DD-RSH-CAM with spin-orbit coupling run on magnesium orthogermanate (Mg2GeO4) (C2/m) finished: offset of the lowest direct gap above the band gap calculated with DD-RSH-CAM = 0.28 eV
DD-RSH-CAM with spin-orbit coupling run on magnesium cadmium oxide (Mg2CdO3) (P-3m1) finished: offset of the lowest direct gap above the band gap calculated with DD-RSH-CAM = 0.19 eV
DD-RSH-CAM with spin-orbit coupling run on strontium scandium fluoride (SrSc2F8) (C2/m) finished: offset of the lowest direct gap above the band gap calculated with DD-RSH-CAM = 0.07 eV
DD-RSH-CAM with spin-orbit coupling run on radium niobium oxide (Ra5Nb4O15) (P-3m1) finished: offset of the lowest direct gap above the band gap calculated with DD-RSH-CAM = 0.03 eV
DD-RSH-CAM with spin-orbit coupling run on barium gallium nitride (Ba3GaN3) (P6_3/m) finished: offset of the lowest direct gap above the band gap calculated with DD-RSH-CAM = 0.11 eV
DD-RSH-CAM with spin-orbit coupling run on HgZn2SeS2 (Cmc2_1) finished: offset of the lowest direct gap above the band gap calculated with DD-RSH-CAM = 0.00 eV
DD-RSH-CAM with spin-orbit coupling run on strontium niobium oxide (Sr5Nb4O15) (P-3m1) finished: offset of the lowest direct gap above the band gap calculated with DD-RSH-CAM = 0.04 eV
DD-RSH-CAM with spin-orbit coupling run on MgAl2Te2S2 (R-3m) finished: offset of the lowest direct gap above the band gap calculated with DD-RSH-CAM = 0.81 eV